Computed values

## orthorhombic potassium cobalt sulfide (K2Co3S4) (Fmmm)
r²SCAN results
energy of formation: -0.8 eV per atom